Simulation summary

| compound | system | functional | remark | barrier for the same area of wall without the defect [eV] |
|---|---|---|---|---|
| F(O) substitutional point defect at the 180° domain wall with (100) wall plane in FE orthorhombic Pca2_1 HfO2 | with the tetragonal pattern reversed and the polar layers in register, charge +1, defect at (0.25, 0.75, 0.25) of the non-polar parent's cell, 3-fold O site, one defect per 51 Å² of wall, wall moving with oxygen crossing the cation plane | HSE06 on r2SCAN+rVV10 geometries | not checked against measurements | 0.097 |
| Al_Hf–V_O pair at the 180° domain wall lying in the (100) plane of the polar o-phase (Pca2₁) of HfO2 | tetragonal order retained and polar layers in registry across the DW, defect charge +1, sites (0, 0, 0) and (0.25, -0.25, -0.25) of the nonpolar reference cell, O site coordination 3, 1 pair/51 Å² of DW, DW propagation by intra-tetrahedral O displacement | r2SCAN on r2SCAN+rVV10 geometries | not checked against measurements; depends on the cell's width | 0.321 |
| H(O) substitutional point defect at the 180° domain wall with (100) wall plane in FE orthorhombic Pca2_1 Hf0.5Zr0.5O2 | with the tetragonal pattern reversed and the polar layers in register, cations ordered in planes that alternate along c, charge +1, defect at (0.25, 0.75, 0.25) of the non-polar parent's cell, 3-fold O site, one defect per 51 Å² of wall, wall moving with oxygen crossing the cation plane | PBEsol on r2SCAN+rVV10 geometries | not checked against measurements | 0.116 |
| O dopant on the N sublattice at the (10-10)-plane 180° domain wall in wurtzite AlN | zigzag inversion domain wall IDB*, defect charge +1, one defect in every 93 Å² of wall plane, wall held planar throughout its motion | r2SCAN on r2SCAN+rVV10 geometries | not checked against measurements | 3.110 |
| Nb(Hf) substitutional point defect at the 180° domain wall with (010) wall plane in FE orthorhombic Pca2_1 HfO2 | Pbca-like wall, tetragonal mode reversed, polar layers in registry, charge state +1, defect at (0, 0, 0) in the nonpolar parent cell, one defect per 53 Å² of wall, wall motion with O passing through the cation plane | HSE06 on r2SCAN+rVV10 geometries | not checked against measurements | 0.930 |
| V_O at the 180° (100) DW in polar o-phase HfO2 (Pca2_1) | with the tetragonal pattern reversed and the polar layers in register, charge +1, defect at (0.25, 0.75, 0.25) of the non-polar parent's cell, 3-fold O site, one defect per 51 Å² of wall, wall moving with oxygen crossing the cation plane | HSE06 on r2SCAN+rVV10 geometries | not checked against measurements | 0.098 |
| Al in place of Zn at the 180° domain wall on (10-10) in wurtzite ZnO | the zigzag inversion boundary IDB*, charge +1, one defect per 101 Å² of wall, wall moving held flat | HSE06 on r2SCAN+rVV10 geometries | not checked against measurements | 1.474 |
| Hf dopant on the Ga sublattice at the (10-10)-plane 180° domain wall in wurtzite GaN | zigzag inversion domain wall IDB*, defect charge +1, one defect in every 99 Å² of wall plane, wall held planar throughout its motion | r2SCAN+rVV10 | not checked against measurements | 3.439 |
| Sr_Hf–V_O pair at the 180° domain wall lying in the (100) plane of the polar o-phase (Pca2₁) of HfO2 | with the tetragonal pattern reversed and the polar layers in register, charge 0, defect at (0, 0, 0) and (0.25, -0.25, 0.25) of the non-polar parent's cell, 3-fold O site, one defect per 51 Å² of wall, wall moving with oxygen crossing the cation plane | PBEsol on r2SCAN+rVV10 geometries | not checked against measurements | 0.103 |
| Y_Hf–V_O pair at the 180° domain wall lying in the (100) plane of the polar o-phase (Pca2₁) of Hf0.5Zr0.5O2 | with the tetragonal pattern reversed and the polar layers in register, cations ordered in planes that alternate along c, charge +1, defect at (0, 0, 0) and (0.25, -0.25, 0.25) of the non-polar parent's cell, 3-fold O site, one defect per 51 Å² of wall, wall moving with oxygen crossing the cation plane | LDA on r2SCAN+rVV10 geometries | not checked against measurements | 0.138 |
| a vacancy of Al at the 180° domain wall on (10-10) in wurtzite AlN | the zigzag inversion boundary IDB*, charge -3, one defect per 93 Å² of wall, wall moving held flat | PBEsol on r2SCAN+rVV10 geometries | not checked against measurements | 2.868 |
| bismuth substituting for barium at the 180-degree domain wall on (100) in tetragonal BaTiO3 | strained to match SrTiO3 in a and b, defect carrying charge +1 at (0, 0, 0) in units of the non-polar parent's lattice vectors, sheet density of one defect per 65 Å² of wall, wall translated with a flat profile | PBEsol on r2SCAN+rVV10 geometries | not checked against measurements | 0.307 |
| Y(Hf) substitutional point defect at the 180° domain wall with (010) wall plane in FE orthorhombic Pca2_1 HfO2 | Pbca-like wall, tetragonal mode reversed, polar layers in registry, charge state -1, defect at (0, 0, 0) in the nonpolar parent cell, one defect per 53 Å² of wall, wall motion with O passing through the cation plane | r2SCAN+rVV10 | not checked against measurements | 0.826 |
| proton forming a bond with one N atom in the 180° (10-10) domain wall of wurtzite-structured GaN | zigzag inversion domain wall IDB*, defect charge +1, one defect in every 99 Å² of wall plane, wall held planar throughout its motion | r2SCAN on r2SCAN+rVV10 geometries | not checked against measurements | 3.418 |
| N(O) substitutional point defect at the 180° domain wall with (010) wall plane in FE orthorhombic Pca2_1 ZrO2 | tetragonal order reversed and polar layers in registry across the DW (local Pbca structure), defect charge -1, site (0.25, 0.25, 0.25) of the nonpolar reference cell, O site coordination 4, 1 defect/54 Å² of DW, DW propagation by O displacement across the cation plane | r2SCAN+rVV10 | not checked against measurements | 0.656 |
| Sc_Al–V_N pair at the 180° (10-10) DW in wurtzite-phase AlN | IDB* zigzag inversion boundary, net charge +1 on the defect, crystal coordinates (0.333, 0.667, 0) and (-0.333, 0.333, 0) in the non-polar parent cell, defect density on the wall 1 per 93 Å², wall moving as a whole flat front | r2SCAN on r2SCAN+rVV10 geometries | not checked against measurements | 3.110 |
| Sc(Hf) substitutional point defect at the 180° domain wall with (100) wall plane in FE orthorhombic Pca2_1 HfO2 | tetragonal motif maintained across the boundary, polar layers not offset, defect with charge -1 at (0, 0, 0) in the paraelectric parent cell, 51 Å² of boundary per defect, boundary motion via O ions shifting inside their own cation tetrahedra | PBEsol on r2SCAN+rVV10 geometries | not checked against measurements; depends on the cell's width | 0.321 |
| La in place of Hf at the 180° domain wall on (100) in polar orthorhombic (Pca21) Hf0.5Zr0.5O2 | with the tetragonal pattern reversed and the polar layers in register, cations ordered in planes that alternate along c, charge -1, defect at (0, 0, 0) of the non-polar parent's cell, one defect per 51 Å² of wall, wall moving with oxygen crossing the cation plane | LDA on r2SCAN+rVV10 geometries | not checked against measurements | 0.138 |
| Si in place of Hf at the 180° domain wall on (100) in polar orthorhombic (Pca21) Hf0.5Zr0.5O2 | with the tetragonal pattern reversed and the polar layers in register, cations ordered in planes that alternate along c, charge 0, defect at (0, 0, 0) of the non-polar parent's cell, one defect per 51 Å² of wall, wall moving with oxygen crossing the cation plane | PBEsol on r2SCAN+rVV10 geometries | not checked against measurements | 0.116 |
| fluorine substituting for oxygen at the 180-degree domain wall on (100) in tetragonal PbTiO3 | strained to match SrTiO3 in a and b, defect carrying charge +1 at (0.5, 0, 0.5) in units of the non-polar parent's lattice vectors, sheet density of one defect per 65 Å² of wall, wall translated with a flat profile | LDA on r2SCAN+rVV10 geometries | not checked against measurements; may not be converged with the cell's length | 0.360 |
| Al_Zr–V_O pair at the 180° domain wall lying in the (100) plane of the polar o-phase (Pca2₁) of ZrO2 | with the tetragonal pattern reversed and the polar layers in register, charge +1, defect at (0, 0, 0) and (0.25, -0.25, 0.25) of the non-polar parent's cell, 3-fold O site, one defect per 51 Å² of wall, wall moving with oxygen crossing the cation plane | r2SCAN+rVV10 | not checked against measurements | 0.077 |
| Hf(Zr) substitutional point defect at the 180° domain wall with (100) wall plane in FE orthorhombic Pca2_1 Hf0.5Zr0.5O2 | tetragonal distortion pattern retained, polar layers in registry, cations ordered in alternating (001) planes, q = 0, defect at fractional coordinates (0.5, 0, 0.5) of the nonpolar parent, 51 Å² of wall per defect, wall migration without O atoms leaving their cation tetrahedra | HSE06 on r2SCAN+rVV10 geometries | not checked against measurements; depends on the cell's width | 0.297 |
| H⁺ bound to O at the 180° (010) domain wall in orthorhombic Pca2_1 HfO2 | same tetragonal distortion in both domains, no polar-layer offset, q = +1, defect at nonpolar parent coordinates (0.25, 0.75, 0.25), 3-coordinate O site, 53 Å² of DW per defect, DW motion without O leaving its cation tetrahedron | r2SCAN on r2SCAN+rVV10 geometries | not checked against measurements | 0.282 |
| Ta(Zr) substitutional point defect at the 180° domain wall with (010) wall plane in FE orthorhombic Pca2_1 ZrO2 | Pbca-like wall, tetragonal mode reversed, polar layers in registry, charge state +1, defect at (0, 0, 0) in the nonpolar parent cell, one defect per 54 Å² of wall, wall motion with O passing through the cation plane | PBEsol on r2SCAN+rVV10 geometries | not checked against measurements | 0.650 |